Calculated properties

When KTaO3 (Pm-3m) is calculated with DFT-r2SCAN, the bulk modulus B0 is 209 GPa. When it is measured, the bulk modulus is 235 GPa (cubic perovskite, adiabatic).

When Ga1 Gd1 O3 (Pnma) is calculated with DFT-r2SCAN, the bulk modulus B0 is 196 GPa.

We ran r2SCAN+rVV10 on O7 Si2 Sr1 Zr1 (P21/c) and found that its bulk modulus B0 is 111 GPa.

When SrRh2B2 (Fddd) is calculated with DFT-PBEsol, the bulk modulus B0 is 155 GPa.

We ran DFT-r2SCAN on Ag8 Cr1 Cu8 Ge7 Hg8 S32 (I-4) and found that its bulk modulus B0 is 69 GPa.

We ran DFT-r2SCAN on Nb9Mn2Ge8 (Pnma) and found that its bulk modulus B0 is 159 GPa.

When Se5 Sn2 (P1) is calculated with r2SCAN+rVV10, the bulk modulus B0 is 29 GPa.

When Ge1 O6 Te2 (P21/c) is calculated with r2SCAN+rVV10, the bulk modulus B0 is 42 GPa.

When Mg1 Ni1 Tb1 (Cmcm) is calculated with DFT-r2SCAN, the bulk modulus B0 is 60 GPa.

When In2 Sc3 Se6 (C2/m) is calculated with r2SCAN+rVV10, the bulk modulus B0 is 45 GPa.

When Ag3 N1 O3 Se1 (R3c) is calculated with DFT-r2SCAN, the bulk modulus B0 is 54 GPa.

We ran r2SCAN+rVV10 on Eu4Sb2O (I4/mmm) and found that its bulk modulus B0 is 51 GPa.

When In1 P1 Sr1 (P4/nmm) is calculated with DFT-r2SCAN, the bulk modulus B0 is 39 GPa.

We ran DFT-r2SCAN on C4 Ga1 V8 (P-3m1) and found that its bulk modulus B0 is 219 GPa.

When Zr3Te2S4 (P3m1) is calculated with DFT-r2SCAN, the bulk modulus B0 is 23 GPa.

When Mn1 O5 V2 (Cmcm) is calculated with r2SCAN+U, the bulk modulus B0 is 166 GPa.

When Ni4Pt5 (C2/m) is calculated with r2SCAN+rVV10, the bulk modulus B0 is 243 GPa.

When As2 K1 P1 Zn4 (P4/mmm) is calculated with r2SCAN+rVV10, the bulk modulus B0 is 43 GPa.

When KLiMgTe2 (P3m1) is calculated with DFT-r2SCAN, the bulk modulus B0 is 24 GPa.

When K3V3O8 (P-3m1) is calculated with r2SCAN+U+rVV10, the bulk modulus B0 is 64 GPa.

We ran DFT-r2SCAN on Os3 Te8 (R-3) and found that its bulk modulus B0 is 76 GPa.

When Hf1 Mg1 (P4/nmm) is calculated with DFT-r2SCAN, the bulk modulus B0 is 65 GPa.

When Al1 Ir1 Li2 (F-43m) is calculated with DFT-r2SCAN, the bulk modulus B0 is 103 GPa.

When LaSbO (P21/m) is calculated with DFT-r2SCAN, the bulk modulus B0 is 66 GPa.